DFT results

| compound | space group | theory | net magnetic moment [μB/atom] |
|---|---|---|---|
| RaZr4S8 | R3m, #160 | r2SCAN | 0.00 |